Computed values

[r2SCAN+rVV10] C12H13N3O (No. 2): nearest-neighbour bond length d(H–N) = 1.03 Å, nearest-neighbour bond length d(C–H) = 1.08 Å, nearest-neighbour bond length d(C–O) = 1.22 Å, nearest-neighbour bond length d(C–N) = 1.31 Å, distance between nearest carbon atoms = 1.38 Å
[r²SCAN] TlCd3(CO3)4 (No. 155): electron effective mass m* = 7.50 mₑ
[r²SCAN] Sc2PtSi2 (No. 71): formation energy from the elements = -1.04 eV atom⁻¹
[r²SCAN] Sr2MgPt2 (No. 71): abs. cross section per particle volume (small sphere in water, 400–700 nm) = 24 μm²/μm³, abs. cross section per particle volume (small sphere in water, 700–1350 nm) = 8.9 μm²/μm³
[r²SCAN] MoRu7 (No. 187): Drude plasma frequency = 6.09 eV, rms band velocity at the Fermi level = 4.97 ×10⁵ m/s, interconnect figure of merit ρλ = 7.60 ×10⁻¹⁶ Ω m², minimum unscreened plasma frequency = 5.89 eV, largest principal plasma frequency = 6.46 eV, ρλ along the most favorable axis = 6.30 ×10⁻¹⁶ Ω m²
[r²SCAN] CrFe2B4 (Immm): largest local spin moment inside an integration sphere = 1.65 Bohr magnetons
[HSE06] CsNiIrF6 (No. 74): size of the largest magnetic moment inside any nickel atomic sphere = 1.75 Bohr magnetons
[r²SCAN] EuAuSn (Imm2): DOS at the Fermi level = 0.50 per eV per atom
[r²SCAN] NiPdAs (No. 129): DOS at the Fermi level = 0.77 per eV per atom
[r²SCAN] Zr2Ti3Rh (No. 166): absorptive part of the interband relative permittivity at 0.5 eV = 82, absorptive part of the interband relative permittivity at 0.75 eV = 62, absorptive part of the interband relative permittivity at 1 eV = 41, absorptive part of the interband relative permittivity at 1.25 eV = 34, absorptive part of the interband relative permittivity at 1.5 eV = 33, absorptive part of the interband relative permittivity at 2 eV = 27
[r²SCAN] Sc3SnN2 (No. 194): C11 = 285 GPa, C12 = 76.2 GPa, C13 = 62.9 GPa, C33 = 272 GPa, C44 = 89.9 GPa
[r²SCAN] Hf2CoB2 (No. 127): average imaginary part of the interband relative permittivity (800–2500 nm) = 24
[r2SCAN+rVV10] iodine trichloride (No. 2): me* (6° from [101]) = 0.36 mₑ, me* (22° from [11−1]) = 0.66 mₑ, me* (22° from [1−10]) = 12 mₑ
[r2SCAN+rVV10 shifted to the HSE06 gap] Rb2LiUS4 (No. 10): refractive index (589 nm, 47° from c) = 2.13, real part of the refractive index for E ∥ b at 589 nm = 2.33, refractive index for 589 nm light polarised at an angle of 30° to the a-axis = 2.44
[r²SCAN] Tm5S7 (C2/m): average Bader charge of Tm = 1.93 e, average Bader charge of S = -1.38 e
[r²SCAN] Pd4Ge3Si (No. 6): unscreened Drude plasma energy = 5.11 eV, unscreened plasma energy (minimum over polarisation directions) = 4.64 eV, lowest plasmon energy = 17.92 eV, solar absorptance at zero transmittance = 42 %, fraction of daylight transmitted by a 10-nm-thick film = 21 %, width of the energy range where the principal components of Re ε differ in sign = 0.00 eV